We ran DFT (r2SCAN) on tetragonal V8Ru3Pd (P4/mmm) and found that its ΔHf is -0.27 eV atom⁻¹.
When Rb2CdBr2F2 (I4/mmm) is calculated with r2SCAN+rVV10, the ΔHf is -2.24 eV atom⁻¹.
When BaZr6Sn (Cmcm) is calculated with DFT (r2SCAN), the ΔHf is -0.16 eV atom⁻¹.
We ran DFT (r2SCAN) on orthorhombic Ta4SiB5 (Cmcm) and found that its ΔHf is -0.74 eV atom⁻¹.
When hexagonal ZnWN2 (P63/mmc) is calculated with hybrid DFT (HSE06), the ΔHf is -0.32 eV atom⁻¹.
When Zr2FeAl3 (R-3m) is calculated with DFT (r2SCAN), the ΔHf is -0.50 eV atom⁻¹.
We ran DFT (r2SCAN) on Er8Os5Cu3 (P4/mmm) and found that its ΔHf is -0.32 eV atom⁻¹.
We ran DFT (r2SCAN) on monoclinic GdCu8Cd3AlSn3Se4S12 (Pm) and found that its ΔHf is -0.66 eV atom⁻¹.